According to DFT-r2SCAN, V2Rh3Pt4 [C2/m] has a vanadium 3d density of states at the Fermi energy per eV per vanadium atom of 1.13, a rhodium 4d density of states at the Fermi energy per eV per rhodium atom of 1.05 and a platinum 5d density of states at the Fermi energy per eV per platinum atom of 0.61.
According to r²SCAN+rVV10, C32H32N6O2 [No. 2] has a H–O nearest-neighbor distance of 1.00 Å, a C–H nearest-neighbor distance of 1.08 Å, a C–N nearest-neighbor distance of 1.34 Å, a C–O nearest-neighbor distance of 1.35 Å and a shortest C–C bond length of 1.38 Å.